gas-phase dissociative ionization e⁻ + SiCl3(NEt2) → SiCl2(NEt2) + Cl⁺ + 2 e⁻ by r2SCAN-D4//ωB97X-D3(BJ) (remark: not checked against measurements) => E_th (thermochemical, 0 K) 17.63 eV
gas-phase ion-pair formation e⁻ + W(CO)(PH3) → W(PH3)⁻ (rearranged) + CO⁺ + e⁻ by CCSD(T)//ωB97X-D3(BJ) (remark: not checked against measurements) => E_th (thermochemical, 0 K) 13.44 eV
gas-phase DEA reaction SnHBr2 + e⁻ → SnHBr⁻ + Br by ωB97M-V//ωB97X-D3(BJ) (remark: not checked against measurements) => E_th (thermochemical, 0 K) 0.39 eV
gas-phase dissociative electron attachment e⁻ + Ir(CO)(CNMe) → Ir(CNMe)⁻ + CO, CNMe: methyl isocyanide by r2SCAN-D4//ωB97X-D3(BJ) (remark: not checked against measurements; includes a large, rough spin-orbit shift) => E_th (thermochemical, 0 K) 1.57 eV